Simulation summary

At the HSEsol level, a sheet of CrOCl (Pmmn) (2 layers) shows an electron affinity of 4.33 eV. According to DFT-LDA, the (101) surface of β-Cu2HgI4 (I-42m) (16.7 Å film) has an electron affinity of 4.81 eV. According to PBE+D3, a sheet of InTe (P63/mmc) (1 layer) has an electron affinity of 3.86 eV. At the DFT-LDA level, the (110) surface of zinc-blende SiGe (F-43m) (9.9 Å film, hydrogen-capped) shows an electron affinity of 3.40 eV. At the r2SCAN meta-GGA level, a (001) slab of alpha-cristobalite germanium oxide (P4$_{1}$2$_{1}$2) (9.1 Å film) shows an electron affinity of 5.92 eV. At the r2SCAN+rVV10 level, a (100) slab of ordered MgS$_{0.8}$Te$_{0.2}$ (I$\bar{4}$m2) (8.3 Å film) shows an electron affinity of 2.97 eV. According to HSE06@PBE, a (11$\bar{2}$0) slab of trimagnesium diphosphide (Mg$_{3}$P$_{2}$) (P$\bar{3}$m1) (10.3 Å film) has an electron affinity of 3.26 eV. At the GGA-PBEsol level, a (11$\bar{2}$0) slab of CuPt-ordered GaAs$_{0.5}$Sb$_{0.5}$ (4.2 Å film) shows an electron affinity of 3.84 eV. At the HSE06+D3(BJ)-ATM level, a (100) slab of ordered Sn$_{0.5}$Si$_{0.5}$O$_{2}$ (P$\bar{4}$2$_{1}$m) (11.3 Å film) shows an electron affinity of 5.04 eV. At the PBE+D3 level, a 2D sheet of Sb$_{2}$SeTe$_{2}$ (R3m) (2 layers) (remark: doubtful) shows an electron affinity of 4.09 eV. According to r2SCAN meta-GGA, a (010) slab of ordered Cd$_{0.5}$Zn$_{0.5}$Se$_{0.75}$Te$_{0.25}$ (Cm) (4.2 Å film) has an electron affinity of 3.23 eV. According to HSE06 hybrid DFT, a 2D sheet of GeCrTe$_{3}$ (R$\bar{3}$) (1 layer) has an electron affinity of 4.28 eV. According to r2SCAN meta-GGA, a neutral Te vacancy (VTe) (site 2 of 2) in a sheet of arsenic(III) telluride (As$_{2}$Te$_{3}$) (30-atom cell) has an electron affinity of 3.85 eV. According to DFT-LDA, a (11$\bar{2}$0) slab of PbCdSeTe (R3m) (6.4 Å film) has an electron affinity of 3.61 eV. According to GGA-PBEsol, a (110) slab of double perovskite Cs$_{2}$AgInF$_{6}$ (6.4 Å film) has an electron affinity of 3.75 eV. At the HSE03 level, a (110) slab of thortveitite-type YDS (5.4 Å film) shows an electron affinity of 2.02 eV.